First-principles data

We ran r²SCAN+rVV10//rev-vdW-DF2 on the reaction Mo(CO)6* → Mo(CO)5* + CO* on Mo(110) (remark: this method puts whole depositions too far uphill) and found that its reaction energy (each species adsorbed separately) is -1.36 eV. When the reaction Ru(dmbd)(CO)3* → Ru(CO)3* + dmbd* on Ru(0001) (dmbd: 2,3-dimethylbutadiene) is calculated with r²SCAN+rVV10//rev-vdW-DF2 (remark: this method puts whole depositions too far uphill; a ligand is bound by another atom than usual), the reaction energy (each species adsorbed separately) is -0.63 eV.